compound  space group  system  functional  result
cubic MnAl  Pm-3m  +1% biaxial strain in the (111) plane  LDA  min. optical phonon freq. at Γ (imag. as negative) 337.9 cm^-1
cubic IrRh7  Fm-3m  -  PBEsol  min. optical phonon freq. at Γ (imag. as negative) 125.8 cm^-1; electron-phonon coupling constant λ 0.379; conduction-electron mean free path at 300 K 7.415 nm
tetragonal Cu2InGaTe4  I-42m  -  r2SCAN  min. optical phonon freq. at Γ (imag. as negative) 51.49 cm^-1; κl,avg (300 K) 8.667 W m⁻¹ K⁻¹; c-axis lattice thermal conductivity at 300 K 7.803 W m⁻¹ K⁻¹; average κL at 300 K (isotopically pure) 8.809 W m⁻¹ K⁻¹
rhombohedral CdGaSbTe  R3m  -  r2SCAN  min. optical phonon freq. at Γ (imag. as negative) 35.60 cm^-1
rhombohedral Sb2Se2Te  R3m  -3% uniaxial strain along [0001], other dimensions held  PET-OMat-S+D3(BJ) (machine-learned potential)  min. optical phonon freq. at Γ (imag. as negative) 54.63 cm^-1
tetragonal Tl4BiSb3  I4/mmm  -  LDA  min. optical phonon freq. at Γ (imag. as negative) -67.75 cm^-1
θ-Al2Cu  -  -  HSE06  min. optical phonon freq. at Γ (imag. as negative) 137.5 cm^-1
tetragonal MgGeN2  I-42d  -  r2SCAN  min. optical phonon freq. at Γ (imag. as negative) 258.7 cm^-1
monoclinic Cd6Te5Se  Cm  -  MACE-MPA-0 (machine-learned potential)  min. optical phonon freq. at Γ (imag. as negative) 24.93 cm^-1
Sr2GeO4  I4/mmm  +1.5% biaxial strain in the (001) plane  r2SCAN  min. optical phonon freq. at Γ (imag. as negative) 125.6 cm^-1; κl,avg (300 K) 8.082 W m⁻¹ K⁻¹; in-plane (⊥ c) lattice thermal conductivity at 300 K 8.158 W m⁻¹ K⁻¹; c-axis lattice thermal conductivity at 300 K 7.932 W m⁻¹ K⁻¹; average κL at 300 K (isotopically pure) 8.121 W m⁻¹ K⁻¹
orthorhombic Zr2NiSi2  Immm  -  PBEsol  min. optical phonon freq. at Γ (imag. as negative) 145.3 cm^-1
rhombohedral Hf2V3Pt  R-3m  +0.75% uniaxial strain along [0001]  HSE06  min. optical phonon freq. at Γ (imag. as negative) 108.8 cm^-1